Computed values

amorphous InGaZnO4 of low density (4.75 g/cm³), nearest metal to an H on metal at an O vacancy holding one H (charge -1; with two electrons trapped on metals) by HSE06 ΔSCF on r²SCAN geometries (remark: not checked against measurements; a learned potential made the glass; some sites may ionize in a larger cell; most sites are probably less stable than at charge +1) => Zn 2p binding energy shift scatter (1σ, 5 sites where the selected atom is Zn) 0.45 eV